Simulation summary

We ran SevenNet-0 (machine-learned potential) on Ba2PbHf3O9 (P4/mmm) and found that its lowest optical phonon at the zone centre (negative if imaginary) is -82.90 cm⁻¹.
When HfCoVSi<sub>2</sub> (I-4m2, no. 119) is calculated with SevenNet-0 (machine-learned potential), the lowest optical phonon at the zone centre (negative if imaginary) is 101.8 cm⁻¹.
We ran PET-MAD-S 1.6+D3(BJ) (machine-learned potential) on In<sub>3</sub>GaSe<sub>3</sub>S (P3m1, no. 156) and found that its lowest optical phonon at the zone centre (negative if imaginary) is 19.60 cm⁻¹.
We ran vdW-DF on rutile TiO2 (P42/mnm) (+3.6% shear strain between [110] and [001]) and found that its lowest optical phonon at the zone centre (negative if imaginary) is -155.9 cm⁻¹.
When InAlO<sub>3</sub> (P6<sub>3</sub>/mmc, no. 194) (biaxially strained by +2% in the (10-10) plane, cell otherwise fixed) is calculated with PBE, the lowest optical phonon at the zone centre (negative if imaginary) is 86.30 cm⁻¹.
When breithauptite (NiSb) (P63/mmc) is calculated with r2SCAN, the lowest optical phonon at the zone centre (negative if imaginary) is 131.6 cm⁻¹.
When gray As is calculated with PBEsol, the lowest optical phonon at the zone centre (negative if imaginary) is 164.3 cm⁻¹.
When SiC (Fmmm, no. 69) is calculated with PET-MAD-S 1.6 (machine-learned potential), the lowest optical phonon at the zone centre (negative if imaginary) is 290.0 cm⁻¹.
We ran PW91 on tetragonal BaTiO3 (P4mm) (+1% uniaxial strain along [001]) and found that its lowest optical phonon at the zone centre (negative if imaginary) is -113.5 cm⁻¹.
When AlB2-type TaB2 (P6/mmm) is calculated with PBEsol, the lowest optical phonon at the zone centre (negative if imaginary) is 411.4 cm⁻¹.
We ran PET-MAD-S 1.6 (machine-learned potential) on a two-dimensional (2D) nanosheet of SnSc<sub>2</sub>Te<sub>4</sub> and found that its lowest optical phonon at the zone centre (negative if imaginary) is 35.29 cm⁻¹.
We ran AM05 on Pd<sub>3</sub>Si<sub>2</sub> (P-6m2, no. 187) and found that its lowest optical phonon at the zone centre (negative if imaginary) is -67.12 cm⁻¹.
When CsCdF2I (Pmmm) is calculated with PBE+D3(BJ) (remark: doubtful), the lowest optical phonon at the zone centre (negative if imaginary) is -45.72 cm⁻¹.
When Al2NP (P3m1) (-0.75% biaxial strain in the (10-10) plane) is calculated with PBE, the lowest optical phonon at the zone centre (negative if imaginary) is 144.5 cm⁻¹.
When InGa2AlO6 (R3) is calculated with PBEsol, the lowest optical phonon at the zone centre (negative if imaginary) is 148.5 cm⁻¹.
We ran MACE-MPA-0 (machine-learned potential) on LiLaZrTiO<sub>6</sub> (P2/m, no. 10) and found that its lowest optical phonon at the zone centre (negative if imaginary) is -257.3 cm⁻¹.
When GeSiO<sub>4</sub> (Cmmm, no. 65) (+1.6% equibiaxial strain in (001)) is calculated with rigid-ion Morse (force field), the lowest optical phonon at the zone centre (negative if imaginary) is 209.0 cm⁻¹.
When alpha-Al<sub>2</sub>O<sub>3</sub> (R-3c, no. 167) is calculated with LDA, the lowest optical phonon at the zone centre (negative if imaginary) is 308.2 cm⁻¹.
We ran MACE-MPA-0 (machine-learned potential) on LiAg<sub>2</sub>Ge (Fm-3m, no. 225) and found that its lowest optical phonon at the zone centre (negative if imaginary) is 89.34 cm⁻¹.
When Zr<sub>3</sub>GeO<sub>8</sub> (Pmmm, no. 47) is calculated with PET-MAD-S 1.6 (machine-learned potential), the lowest optical phonon at the zone centre (negative if imaginary) is 61.47 cm⁻¹.
When Si<sub>3</sub>Ge<sub>5</sub> (Pmm2, no. 25) (+1.5% equibiaxial strain in (100)) is calculated with r2SCAN, the lowest optical phonon at the zone centre (negative if imaginary) is 84.88 cm⁻¹.
When B1 NaH (+2.4% [001] uniaxial strain, lateral dimensions fixed) is calculated with PBEsol, the lowest optical phonon at the zone centre (negative if imaginary) is 447.2 cm⁻¹, the mean electronic relative permittivity is 3.241, the long-wavelength refractive index (mean over directions) is 1.800 and the birefringence (extraordinary less ordinary index) is 0.014. In experiments on unstrained NaH (B1, Fm-3m), the refractive index is 1.47 (at 589 nm).
We ran PET-MAD-S 1.6+D3(BJ) (machine-learned potential) on LiAsBr<sub>4</sub> (R-3m, no. 166) and found that its lowest optical phonon at the zone centre (negative if imaginary) is -66.65 cm⁻¹.
When Pt2LiZn (P4/mmm) is calculated with PBE, the lowest optical phonon at the zone centre (negative if imaginary) is 93.19 cm⁻¹.